| Compound | Space group | Method | Second-order elastic constant C44 [GPa] | ν (Hill average) | Longitudinal sound velocity vl (polycrystalline) [km/s] | Transverse acoustic velocity vT in polycrystalline form [km/s] | Debye temperature (elastic) [K] |
|---|---|---|---|---|---|---|---|
| YIn5N6 | P-3m1 | PET-OMat-S+D3(BJ) (machine-learned potential) | 82.13 | 0.253 | 5.925 | 3.407 | 478.8 |